Formula, Space group, System, Method, Remark, Result
the gas-phase ion-pair formation e⁻ + RuCpMe → RuMe⁺ + Cp⁻ + e⁻, -, -, ωB97M-V//ωB97X-D3(BJ), not checked against measurements; a ground state's spin is unsure, thermochemical onset at 0 K 9.58 eV
low-density a-InGaZnO4 (ρ = 4.75 g/cm³), -, "random atom, defects: none", r2SCAN ΔSCF, not checked against measurements; a learned potential made the glass, "average O 1s BE shift for the 7 sites with 2 Ga and 1 Zn nearest neighbors (vs. the O mean in the defect-free film) 0.35 eV; average O 1s BE shift for the 9 sites with 2 In and 1 Ga nearest neighbors (vs. the O mean in the defect-free film) -0.20 eV; mean O 1s core-level binding-energy shift over the 3 sites bonded to 2 In, 1 Ga and 1 Zn (relative to the O mean in the defect-free film) 0.12 eV; average O 1s BE shift for the 4 sites with 2 In and 1 Zn nearest neighbors (vs. the O mean in the defect-free film) -0.58 eV; average O 1s BE shift for the 6 sites with 1 In and 2 Ga nearest neighbors (vs. the O mean in the defect-free film) 0.40 eV; mean O 1s core-level binding-energy shift over the 14 sites bonded to 1 In, 1 Ga and 1 Zn (relative to the O mean in the defect-free film) -0.13 eV"
the reaction Ru(PF3)* → Ru* + PF3* on Ru(0001), -, -, harmonic transition-state theory on r2SCAN+rVV10//rev-vdW-DF2, the same calculation in rev-vdW-DF2 missed its lab check on barriers, "log10 kb (s⁻¹ per site, unit coverages) at 300 °C 8.2"
pristine (100) facet of Cu, -, "ordered monolayer of the alkyne C6H10 (R-C≡CH → RCC* + ½ H2, R = butyl), coverage 4.51 molecules nm⁻², 2 per surface cell", BEEF-vdW on rev-vdW-DF2 geometries, not checked against measurements, SAM formation energy per molecule vs the unfunctionalized surface and gas-phase precursor (negative if exothermic) -0.76 eV; bare-surface work function Φ0 4.73 eV
SnSe2 bilayer with antiparallel layers shifting laterally from AbC AcB to AbC BaC stacking order, -, "compressive normal stress of 2 GPa across the layers, letters run bottom to top, capital letters denote anions", optB86b-vdW, not checked against measurements; sensitive to the choice of valence shells, interlayer slip barrier 49.23 meV per unit cell; area-normalised energy barrier to interlayer sliding 3.873 meV Å⁻²; ideal interlayer shear strength 873 MPa
"Al(CH3CH(CH2)CH3)2Cl → Al(CH3CH(CH2)CH3)Cl + CH3CH(CH2)CH3 (all species adsorbed, Al3Ta(110), Al termination)", -, -, rev-vdW-DF2, this method missed its lab check; the top lies below the separated reactants or products, ETS − E(gas-phase reactant) -1.63 eV
Ga in place of Al at the 180° domain wall on (10-10) in wurtzite AlN, -, "the zigzag inversion boundary IDB*, charge 0, one defect per 93 Å² of wall, wall moving held flat", LDA on r2SCAN+rVV10 geometries, not checked against measurements, "energy barrier for the domain wall to step through the defect in the easier direction 3.034 eV; activation energy for the domain wall to step through the defect (harder direction) 3.050 eV; maximum cumulative energy rise as the domain wall passes the defect, easier direction 3.097 eV; Ea for domain-wall motion past the defect (overall, hard direction) 3.098 eV; barrier to domain-wall motion in the defect-free reference, same wall area 2.976 eV"
dissociation of RuO2I into RuOI and O in the gas phase, -, -, r2SCAN-D4//ωB97X-D3(BJ), not checked against measurements; a ground state's spin is unsure, bond dissociation energy at 0 K 5.38 eV
bixbyite In2O3, Ia-3, "substitutional N impurity at the O site (N_O), charge +3, spin 1, about C1 symmetry, nucleus: O with 1 N at 1.26 Å and 1 In at 2.37 Å, 1.26 Å from the atom with the most spin", r2SCAN on HSE06 geometries, in a test radical the isotropic part was over 25% off the all-electron value, "a_iso(¹⁷O) -39.6 MHz; axial component of the ¹⁷O hyperfine tensor, (A∥ − A_iso)/2 26.3 MHz"
amorphous Al2O3 with 7.2×10¹⁴ OH/cm², -, "reaction O-H* + MoOF4 → O-MoOF3* + HF at a full inhibitor layer of acetylacetone (enol) (bound by Hacac + OH* → C5H7O2* + H2O; 3.6 per nm²), less one molecule per cell,, 1.11 nm² surface unit cell, gas-phase pressure of 10 Pa", transition-state theory on HSE06-D3(BJ)//r2SCAN+rVV10, "not checked against measurements; from a constrained structure, not a true saddle; one patch of a glass that a learned potential made; the slab has a lower form; the top may be a constrained point on the way into the layer; with estimated vibrations", "Arrhenius Ea of the reaction from the adsorbed state at 400 °C 0.76 eV; common logarithm of the forward reaction rate coefficient (per second, from the adsorbed state) at 400 °C 7.6; log10 kr (reverse reaction, kr in s⁻¹) at 400 °C 4.5; log10 of the fraction of impinging molecules that react at 400 °C -2.3"
VO(NH2)⁺ → V(NH2)⁺ + O (gas phase), -, -, ωB97M-V//ωB97X-D3(BJ), "not checked against measurements; unsure, as CCSD(T) disagrees", energy of dissociation at 0 K 5.13 eV
the gas-phase dissociative ionization e⁻ + TiF(NH2) → Ti(NH2)⁺ + F + 2 e⁻, -, -, PBE0-D3(BJ)//ωB97X-D3(BJ), not checked against measurements, thermochemical onset at 0 K 12.63 eV
the reaction Ir(CH2CHCH2)(CO)3* + O* → Ir(CH2CHCH)(CO)3* + OH* on Ir(111), -, -, harmonic transition-state theory on r2SCAN+rVV10//rev-vdW-DF2, the same calculation in rev-vdW-DF2 missed its lab check on barriers, "log10 kb (s⁻¹ per site, unit coverages) at 300 °C 2.7"
"loss of one N atom from adsorbed HCN to the Ni(111) surface, leaving CH* and N*", -, -, harmonic transition-state theory on RPBE//rev-vdW-DF2, -, "200 °C forward rate constant, log10(k/s⁻¹) -0.3; 300 °C forward rate constant, log10(k/s⁻¹) 2.0; 400 °C forward rate constant, log10(k/s⁻¹) 3.6; log10 kb (s⁻¹ per site, unit coverages) at 300 °C 2.8; log₁₀ of the surface reaction probability per collision from the gas phase at 300 °C -7.8"
gaseous RuCl2, -, -, ωB97M-V//PBE0-D3(BJ), spin-orbit coupling is treated only roughly, energy of the broken-symmetry triplet relative to the quintet 76.1 kJ/mol
sellaite (MgF2), -, Si at an interstitial site (Si_i), DFT-HSE06, a lower state may be missing; this method missed its lab check, highest thermodynamically stable charge state 4 e
cassiterite (SnO2), -, "substitutional P impurity at the Sn site (P_Sn), q = +1, without phonon-carrier scattering, orientational average", HSE06 (partly with r2SCAN force constants) + T-matrix and Boltzmann transport, the same calculation in r2SCAN missed its lab check on dopants that give free carriers; the defect's scattering is probably a little low, "lattice thermal conductivity (LTC) with 1 × 10^17 defects/cm^3 at T = 300 K 47.7 W/m-K; phononic thermal conductivity at 300 K with 1 × 10¹⁸ defects per cubic centimeter 47.5 W/m-K; κ_lat(300 K) at a defect concentration of 1×10¹⁹ cm⁻³ 46.0 W/m-K; kph (300 K, defect conc. 1e20 cm⁻³) 36.3 W/m-K; κph (T = 300 K, n_def = 1 × 10²¹ cm⁻³) 18.0 W/m-K"
"loss of one Si atom from adsorbed SiOH to the Mo(110) surface, leaving OH* and Si*", -, -, rev-vdW-DF2, not checked against measurements, ΔE_rxn (species adsorbed separately) -0.29 eV
NiSi, Pnma, "randomly placed B atoms on Si sites, 12.0 per 100 lattice sites, or 24% of the Si sites, atoms at rest, averaged over directions", PBEsol + Kubo-Greenwood, "not checked against measurements; the extrapolation to zero broadening is over 20% unsure; a cell changed shape, which a film might not allow", electrical resistivity in the T → 0 limit 26.3 μΩ cm; specific residual resistivity of the defects ρ0/c 2.2 μΩ cm per % of sites
threefold-coordinated N with a dangling bond (bonded to three Ga) near Si3N4/GaN interfaces on polar GaN faces, -, "1.0 Å into the GaN from interface 2, the N face, (000-1), of GaN against Si3N4, total charge 0, reaction: among the atoms of N• + H2, a step that breaks N-Si and forms N-H and Si-N", HISS, one path at one site in one model; a more direct path may be much lower; the dangling bond's spin starts on another atom; not checked against measurements, barrier for the forward reaction 1.08 eV
α-cristobalite SiO2(101) with 4.9 single silanols per nm², -, "reaction O-InMe2* + H2O → O-InMe(OH)* + CH4 (co-reactant's ligand exchange; following O-H* + InMe3 → O-InMe2* + CH4; the grafted In is bonded to one O and one OH of the surface), 1.63 nm² cell", transition-state theory on rev-vdW-DF2//r2SCAN+rVV10, r2SCAN+rVV10 missed its lab check on barriers, log10 k_ads→TS (k in s⁻¹) at 300 °C 4.3; log10 k_ads→TS (k in s⁻¹) at 400 °C 5.7
Rh, Fm-3m, "pair of substitutional aluminum (replacing rhodium) and interstitial oxygen atoms, 3.22 Å pair in a 108-site cell, 2 host atoms common to both first shells, O–Rh coordination number 4", DFT-r2SCAN, "not checked against measurements; the interaction reaches far, so further shells and periodic images may matter", binding energy (positive for attraction) -0.064 eV
CH3NCH2(ads) on the mixed Mo–Si termination of tetragonal MoSi2(110), -, -, detailed balance with unit sticking on rev-vdW-DF2, this method missed its lab check on binding energies, log10(kd/s⁻¹) for desorption at 200 °C -4.0; log10(kd/s⁻¹) for desorption at 300 °C -0.1; log10(kd/s⁻¹) for desorption at 400 °C 2.6
gas-phase reaction AlH2(NCO) → AlH + HNCO, -, -, ωB97M(2)//PBE0-D3(BJ), not checked against measurements, "reaction enthalpy change, ΔH_rxn (298 K) 257.8 kJ mol⁻¹"
hexagonal GaN, -, "substitutional Si impurity at the Ga site (Si_Ga), defect charge +1, concentration 1e20 cm⁻³, carrier-phonon scattering not included", PBEsol (partly with r2SCAN force constants) + T-matrix and Boltzmann transport, the same calculation in r2SCAN missed its lab check on dopants that give free carriers; the defect's scattering is probably a little low, ⟨τph-def⁻¹⟩ at 1 THz (IFC perturbation only) 0.0096 ns⁻¹; ⟨τph-def⁻¹⟩ at 1.5 THz (IFC perturbation only) 0.050 ns⁻¹; ⟨τph-def⁻¹⟩ at 2 THz (IFC perturbation only) 0.17 ns⁻¹; ⟨τph-def⁻¹⟩ at 3 THz (IFC perturbation only) 1.1 ns⁻¹; ⟨τph-def⁻¹⟩ at 4 THz (IFC perturbation only) 5.5 ns⁻¹; ⟨τph-def⁻¹⟩ at 6 THz (IFC perturbation only) 26 ns⁻¹
RuAl, Pm-3m, cleavage fracture on (111) planes, DFT-r2SCAN, this method missed its lab check; r2SCAN probably overstates the clean faces' magnetism; leaves out plastic flow and lattice trapping, Griffith fracture toughness K_Ic 1.36 MPa m^0.5
isolated system of one neutral iron atom and one neutral bromine atom, -, "lowest state found, referenced to the free atoms", scalar-relativistic PBE0, not checked against measurements, two-body interaction energy at 0.25 Å separation 9424.9 eV; two-body interaction energy at 0.3 Å separation 6196.0 eV; two-body interaction energy at 0.35 Å separation 4185.1 eV; two-body interaction energy at 0.4 Å separation 2842.0 eV; two-body interaction energy at 0.45 Å separation 2001.5 eV; two-body interaction energy at 0.5 Å separation 1459.4 eV
a-InGaO (In:Ga = 1:5), -, "In atom (neighbours O at 2.07, 2.09, 2.10, 2.17 and 2.34 Å; nearest metal Ga at 3.26 Å; 5.02 Å from the defect) at an O vacancy (charge +1; the missing O was bonded to 1 In and 2 Ga; nearest metals Ga at 1.5 Å, Ga at 2.5 Å, In at 2.6 Å, In at 3.4 Å and Ga at 3.6 Å)", LAK on r2SCAN geometries, a learned potential made the glass; this form is never the stable one in HSE06, l = 0 component of the spin population in the atom's PAW augmentation sphere 0.003 electrons; p-electron spin moment of the atom within its PAW sphere 0.003 electrons; d contribution to the atomic spin moment inside the PAW sphere 0.001 electrons
gas-phase dissociative electron attachment e⁻ + NiMe2 → NiMe + CH3⁻, -, -, r2SCAN-D4//ωB97X-D3(BJ), not checked against measurements; a ground state's spin is unsure, thermochemical onset at 0 K 2.06 eV
N on O's site in amorphous In-Ga-Zn oxide (In:Ga:Zn = 1:1:2), -, "at an O site originally bonded to In at 2.04 Å, Zn at 2.07 Å, Zn at 2.10 Å, In at 2.17 Å", DFT-HSE06, "a learned potential made the glass; not checked against measurements, and a related check on crystals missed; a single hole may be bound too weakly; one site in one model", E_CBM - E(+/0) 0.59 eV; E_CBM - E(0/-) 1.01 eV; E(+/0) - E_VBM 1.92 eV; E(0/-) - E_VBM 1.50 eV
reaction RuH* + H* → Ru* + H2* on Ru/Si-terminated CsCl-type RuSi(110), -, -, RPBE//rev-vdW-DF2, this method puts whole depositions too far uphill, ΔE_rxn (species adsorbed separately) 0.28 eV
(10-10) surface of β-Si3N4 with NH2 and NH coverages of 4.5 and 4.5 nm⁻², -, "Cl atom (in Cl3Hf; bonded to Hf) of the adsorbed product of the step N-H* + HfCl4 → N-HfCl3* + HCl, coverage 0.76 × 10¹⁴ cm⁻²", HSE06 ΔSCF on r2SCAN+rVV10 geometries, not checked against measurements; the product may have lower forms, Cl 2p3/2 binding energy shift relative to Cl bonded to Hf in gas-phase HfCl4 -2.35 eV